Simulation summary

## Cd₅Te₄Se in R3m
r2SCAN+rVV10 results
ΔHf: -0.55 eV atom⁻¹

## CaMoO3 in Pnma
GGA-PBEsol results
theoretical density: 5.28 g/cc
total DOS at the Fermi energy: 0.50 per eV per atom
observed: density 5.171 g/cm³ (perovskite type, X-ray cell volume)